[HSE06+BSE] HfSnSi2O8 (Cmmm, no. 65): index of refraction n at a wavelength of 589 nm accounting for electron-hole attraction = 2.003
[MVS] Cd3ZnMg2Se2Te4 (C2, no. 5): calculated bandgap = 2.42 eV
[DFT-r2SCAN] GaW2C (R3m, no. 160): density of states N(E) averaged over approximately EF ± 0.2 eV = 0.585 states/eV per atom, average Fermi velocity = 4.506 10⁵ m/s
[DFT-PBEsol] Be2CaP2 (P-3m1, no. 164): shear modulus (VRH average) = 61.76 GPa, aggregate Young's modulus Y (VRH) = 149.4 GPa, C11 = 186.1 GPa, C12 = 34.97 GPa, C13 = 38.27 GPa
[SG4] TiNb (I4/mmm): calculated bandgap = 0.00 eV
[DD-r²SCANH] ordered Sc0.25Ga0.25Al0.5N (P2/m, no. 10): calculated direct band gap = 3.280 eV
[MACE-MPA-0 (machine-learned potential)] NbTiFe (Imma) (remark: doubtful: it relaxed to a cell whose proportions differ from the given one's by over 8%; without LO-TO splitting): highest phonon wavenumber at q = 0 (without LO–TO splitting) = 310 cm^-1
[GW (G0W0@HSE06)] TaN (I41md), +2.4% biaxial strain in the (001) plane: calculated direct band gap = 1.141 eV
[rSCAN] Li2AuInCl6 (R3) (remark: doubtful: it includes the strain energy of another functional's geometry): heat of formation = -1.37 eV atom⁻¹
[DFT-r2SCAN] cesium magnesium bromide (P63/mmc, no. 194): V/N = 33.2 Å3/atom
[r²SCAN+D3(BJ)-ATM] RbCsGeBr4 (I4mm, no. 107), biaxially strained by -1% in the (110) plane (remark: doubtful): relative permittivity εr (electronic contribution, averaged over directions) = 4.789, directionally averaged long-wavelength refractive index = 2.188
[DFT-PBEsol] Cd5MgS2Te4 (P3m1, no. 156): shear modulus (VRH average) = 13.69 GPa, aggregate Young's modulus Y (VRH) = 37.24 GPa, C11 = 63.10 GPa, C12 = 36.50 GPa, C13 = 31.98 GPa